Simulation summary

ordered MgTe0.75S0.25(110) slab (Pmn2_1), Te-terminated, with Mg and Te beneath
functional: r2SCAN+rVV10
specific surface energy: 0.5 J/m²

filled skutterudite LaFe4Sb12(110) slab, terminated by a half layer of Sb, with Sb beneath
functional: r2SCAN
E_vac − E_F: 4.8 eV